Simulation summary

Ba₂Li₂Te₃ in R3̄m by PBE -> magnetic moment per atom 0.00 μB/atom
Yb₂LiF₅ in I4₁/a by r²SCAN -> magnetic moment per atom 0.00 μB/atom